Computed values

Formula; System; Theory; Remark; Result
the reaction Ti(CH3)Cp2* → Ti(CH3)(Cp)* + (Cp)* on Si-terminated C54-TiSi2(111); -; optB88-vdW//rev-vdW-DF2; "the same calculation in rev-vdW-DF2 missed its lab check; a much lower path may exist; DFT didn't follow the whole path"; energy barrier for the surface reaction from the adsorbed initial state 1.45 eV
bond scission of adsorbed RuO4 that gives RuO3* and O* on ruthenium (10-11); -; optB88-vdW//rev-vdW-DF2; "the same calculation in rev-vdW-DF2 missed its lab check; it probably has a faster way to split"; "energy barrier for the surface reaction from the adsorbed initial state 0.14 eV; ETS − E(gas-phase reactant) -6.06 eV"
the reaction MoO(acac)* → Mo(acac)* + O* on Mo(110); acac: acetylacetonate; optB88-vdW//rev-vdW-DF2; "the same calculation in rev-vdW-DF2 missed its lab check; the barrier may be far too high, as the path may not begin at the reactant's lowest pose"; energy barrier for the surface reaction from the adsorbed initial state 1.04 eV
the reaction CH2OH* → CH2* + OH* on Ir(111); -; rev-vdW-DF2; "this method missed its lab check; further bonds break past the saddle"; energy barrier for the surface reaction from the adsorbed initial state 0.77 eV
Rh(acac)2* → Rh(acac)* + acac* on Rh(111); acac: acetylacetonate; RPBE//rev-vdW-DF2; DFT didn't follow the whole path; energy barrier for the surface reaction from the adsorbed initial state 0.79 eV